Computed values

GeSiO4 (P1) (P1 order with 25% unlike pairs) was studied in MACE-MPA-0 (machine-learned potential) (remark: doubtful), where its E − E(C2 order, 75% unlike pairs) equals -9.950 meV per atom.